4H-GaSe, ultrathin sheet, N = 2 layers by PBE+D4 => ionization energy 5.54 eV; vs lab value: GaSe (phase not stated): ionisation energy = 5.4 eV
Ga$_2$Al$_2$SiO$_8$ (001) (No. 12), 7.4 Å thick by DFT-PBEsol => calculated band gap 1.66 eV
Rb$_3$Bi intermetallic (No. 194), (0001) slab, 5.8 Å thick by WC => ionization energy 1.27 eV
Mg5In (P-62m), (10-10) surface, 14.4 Å film by revPBE (remark: doubtful) => density of states within about 0.2 eV of the Fermi level 0.477 states/eV per atom
BiSbS$_3$ (No. 8), ultrathin sheet, thickness 1 layer by r2SCAN+rVV10 (remark: doubtful) => ionization energy 6.49 eV
V3Al3BiSb2 (C2) by DFT (LDA) => volume 16.6 Å³/atom
tungsten molybdenum selenide (WMo$_3$Se$_8$) (No. 25), neutral Se antisite on the Mo site ($\mathrm{Se_{Mo}}$) (site 1 of 3), 24-atom supercell by DFT (LDA) (remark: doubtful: the moment doesn't fit the electron count, so bands are partly filled on this k-mesh) => net spin moment of the cell 0.513 μB, largest spin moment on one atom 0.135 μB
In3PAs2 (P3m1) by DFT-PBE => lattice constant a 4.321 Å, lattice constant c 10.59 Å, density 5.091 g/cm³, mean distance to the nearest neighbour 2.629 Å, shortest distance between two atoms 2.586 Å
GeCrTe$_3$ (No. 148), ultrathin sheet, thickness 1 layer by MACE-MPA-0+D3(BJ) (machine-learned potential) => cleavage energy 0.47 J/m2
LiBGeO$_4$ (100) (No. 82), 6.8 Å thick by DFT-PBE => electron affinity 3.40 eV
TiTaAl$_4$ intermetallic (No. 38), neutral Al vacancy defect ($\mathrm{Vac_{Al}}$) (site 2 of 4), vs. pure elements, 36 atoms/cell by DFT-r2SCAN (remark: doubtful: it includes the strain energy of another functional's geometry) => defect formation energy 1.80 eV
molybdenum vanadium silicide (MoV$_4$Si$_3$) (No. 140) by vdW-DF2 => energy of formation -0.28 eV/atom
WV6N7 (R-3) by vdW-DF-cx => density of states within about 0.4 eV of the Fermi level 0.686 states/eV per atom
SnPtS$_2$Se$_2$ (No. 156), substitutional Al impurity at the Sn site ($\mathrm{Al_{Sn}}$), substitution level 1/4 by PBE+D3(BJ) (remark: doubtful) => net spin moment of the cell 0.441 μB, largest spin moment on one atom 0.032 μB
hafnium tungsten nitride (HfWN$_2$) (No. 187) by DFT-PBE => density of states within about 0.2 eV of the Fermi level 0.171 states/eV per atom, mean Fermi velocity 2.636 10⁵ m/s
Ca$_2$Pd$_2$In intermetallic (No. 15) by DFT-r2SCAN => energy of formation -0.77 eV/atom
CuPt intermetallic (No. 123), (110) slab, 7.8 Å thick by PET-OMat-S (machine-learned potential) => surface energy 1.75 J/m2
strontium ruthenium oxide (SrRuO$_3$) (No. 63), substitutional N impurity at the O site ($\mathrm{N_{O}}$) (5-fold site), N doping level: 5.56% by DFT-PBEsol => density of states within about 0.4 eV of the Fermi level 0.622 states/eV per atom
cesium potassium fluoride (CsKF$_2$) (No. 123) by DFT-r2SCAN => volume 23.7 Å³/atom
Pt$_2$S$_2$SeTe (No. 6), substitutional I impurity at the Se site ($\mathrm{I_{Se}}$), substitution level 1/4 by PBE+D3(BJ) => substitution energy 0.72 eV
cadmium zinc telluride (Cd$_2$ZnTe$_3$) (No. 8), substitutional In impurity at the Zn site ($\mathrm{In_{Zn}}$), substitution level 1/5 by DFT-PBEsol => lattice constant a 7.848 Å, lattice constant b 13.55 Å, lattice constant c 4.538 Å, mean distance from the doped site to its 4 nearest neighbours 2.911 Å, change in volume per atom 2.646 %
YGa$_2$ intermetallic (No. 191), substitutional Cd impurity at the Ga site ($\mathrm{Cd_{Ga}}$), substitution level 1/16 by SevenNet-l3i5 (machine-learned potential) (remark: doubtful: it relaxed to a cell whose proportions differ from the given one's by over 8%) => substitution energy 0.78 eV
AuCuSn$_2$ intermetallic (No. 164), (10$\bar{1}$0) slab, 11.0 Å thick by DFT-PBEsol => density of states within about 0.2 eV of the Fermi level 0.469 states/eV per atom
cadmium zinc sulfide (Cd$_2$Zn$_3$S$_5$) (No. 8), neutral native Cd interstitial ($\mathrm{Cd_{i}}$), 30-atom supercell by DFT-PBEsol => calculated widest gap near the Fermi level 0.752 eV, calculated gap between filled and empty levels 0.536 eV